{"formula": "ordered NbAs0.25P0.75", "sg": "C2", "xc": "HSE06", "calculated energy band gap [eV]": 0.0}
{"formula": "AlSeSi", "sg": "R-3m", "xc": "rVV10", "lowest zone-centre optic mode frequency (negative when imaginary) [1/cm]": 54.86, "κl,avg (300 K) [W m⁻¹ K⁻¹]": 22.00, "κL (⊥ c, 300 K) [W m⁻¹ K⁻¹]": 31.72, "isotopically pure lattice thermal conductivity κ_pure at room temperature, averaged over x, y and z [W m⁻¹ K⁻¹]": 24.25}
{"formula": "Bi2La3Sb", "sg": "P-3m1", "xc": "PBEsol", "atomic volume [Å^3/atom]": 35}
{"formula": "BaGaKO3", "sg": "C2/m", "xc": "PBEsol", "average electronic part of the relative permittivity": 3.429, "direction-averaged n(0)": 1.852}
{"formula": "C2Cr", "sg": "P6/mmm", "xc": "r2SCAN+SOC", "remark": "not the ground state", "net spin moment [μB/atom]": 0.8}
{"formula": "ordered SrLuCuSe1.5S1.5", "sg": "Cm", "case": "uniaxial strain ε = +3% along [010]", "xc": "r2SCAN", "static dielectric constant": 15}
{"formula": "Al2O4Sr", "sg": "C2", "case": "-0.75% biaxial strain parallel to (010)", "xc": "r2SCAN+D4", "average electronic part of the relative permittivity": 2.759, "direction-averaged n(0)": 1.661, "measured": "unstrained Al2O4Sr (P21): refractive index = 1.649 (at 589 nm, least principal value)"}
{"formula": "TlBr2I", "sg": "P63/mmc", "xc": "LDA", "elastic modulus C44 [GPa]": -1.37}